RhCu7 [Fm-3m], neutral N interstitial, 32-atom cell | vdW-DF-cx | density of states N(E) averaged over approximately E_F ± 0.4 eV: 0.392 states/eV per atom
Y5AgSe4 [C2/m] | v2-sregTM | density of states N(E) averaged over approximately E_F ± 0.4 eV: 0.494 states/eV per atom
Rh3NiZn4 [P4/mmm] | WC | density of states N(E) averaged over approximately E_F ± 0.4 eV: 0.642 states/eV per atom
Cu2InO4 [I4_1/a] | r²SCAN | density of states N(E) averaged over approximately E_F ± 0.4 eV: 0.267 states/eV per atom | near-E_F spin polarization: 84.82 % | largest single-site spin moment (m_max): 0.332 Bohr magnetons
Zr3PtCu2Al3 [P31m] | LDA | density of states N(E) averaged over approximately E_F ± 0.4 eV: 0.571 states/eV per atom
AgCuIn2Bi2 [F222], neutral Ag vacancy, 36 atoms per supercell | HSE06 | density of states N(E) averaged over approximately E_F ± 0.4 eV: 0.353 states/eV per atom
Co3PdNi4 [Pm], Al at the Co position (next to 6 Co, 5 Ni and 1 Pd), 1-in-12 replacement | HSE06 (remark: doubtful: the cells may be in different spin or electronic states, so their differences needn't come from the stated change) | density of states N(E) averaged over approximately E_F ± 0.4 eV: 0.267 states/eV per atom | near-E_F spin polarization: -15.53 % | total spin magnetic moment of the cell: 35.02 Bohr magnetons | largest single-site spin moment (m_max): 2.156 Bohr magnetons
Nb3Mo5CN7 [Pm], neutral Mo vacancy (site 1 of 5), 32-atom cell | r2SCAN+D3(BJ)-ATM | density of states N(E) averaged over approximately E_F ± 0.4 eV: 0.378 states/eV per atom